With DFT (r2SCAN), we obtain for MgTeO4 (space group P2/c, no. 13) (at 300 K) an a-axis κph within one 100 nm crystallite of 6.6 W m-1 K-1, a single-grain lattice thermal conductivity κl (b axis, 100 nm grain) of 6.5 W m-1 K-1 and a κL ∥ c (within one 100 nm grain) of 9.4 W m-1 K-1.

With DFT (r2SCAN), we obtain for monoclinic erbium orthoniobate (at 600 K) an a-axis κph within one 100 nm crystallite of 2.6 W m-1 K-1, a single-grain lattice thermal conductivity κl (b axis, 100 nm grain) of 2.1 W m-1 K-1 and a κL ∥ c (within one 100 nm grain) of 2.6 W m-1 K-1.